Simulation summary

Q: What does HSE06 hybrid DFT give for an In vacancy close to the interface between Al2O3 and the cation-terminated (001) surface of In0.5Ga0.5As (9.3 Å into the In0.5Ga0.5As from interface 2, the lower cation-terminated (001) face of In0.5Ga0.5As against Al2O3, at a site bonded to 4 As) (remark: one site in one model; one charge is only metastable; this method missed its lab check)?
A: The transition level above valence band of In0.5Ga0.5As (-2/-3) is 0.64 eV, the transition level below conduction band of In0.5Ga0.5As (-2/-3) is -0.12 eV, the transition level above valence band of amorphous Al2O3 (-2/-3) is 2.51 eV and the transition level below conduction band of amorphous Al2O3 (-2/-3) is 2.93 eV.